Compound & System & Theory & Remark & Result \\
\hline
alpha-quartz germanium(IV) oxide & Co hopping between interstitial positions, path: the lowest for long-range travel along one line, charge +2 & hybrid DFT (HSE06) & a rival form or path lies close; the supercell may bias an open shell's anisotropy; not checked against measurements & strain derivative of the migration barrier for biaxial strain in the (001) plane (tensile positive) -9 meV/%; (∂Em/∂ε)_min over orientations, uniaxial stress along [100], tension positive -21 meV/%; maximum strain derivative of the migration barrier over orientations, uniaxial stress along [100] (tensile strain positive) 29 meV/% \\
anatase (titanium(IV) oxide) & Ru hopping between interstitial positions, path: the lowest for long-range travel, charge +4 & DFT (PBEsol) & a rival form or path lies close; the supercell may bias an open shell's anisotropy; not checked against measurements & strain derivative of the migration barrier for biaxial strain in the (001) plane (tensile positive) 160 meV/%; (∂Em/∂ε)_min over orientations, uniaxial stress along [100], tension positive 30 meV/%; maximum strain derivative of the migration barrier over orientations, uniaxial stress along [100] (tensile strain positive) 103 meV/% \\
cubic yttrium sesquioxide & Fe hopping between interstitial positions, path: the lowest for long-range travel, charge 0 & DFT (r2SCAN) & a rival form or path lies close; the supercell may bias an open shell's anisotropy; not checked against measurements & strain derivative of the migration barrier for biaxial strain in the (001) plane (tensile positive), minimum over orientations -45 meV/%; dE_m/dε for in-plane biaxial strain, (001) plane (ε > 0 in tension, max. over orientations) 13 meV/%; (∂Em/∂ε)_min over orientations, uniaxial stress along [110], tension positive -54 meV/%; maximum strain derivative of the migration barrier over orientations, uniaxial stress along [110] (tensile strain positive) 44 meV/% \\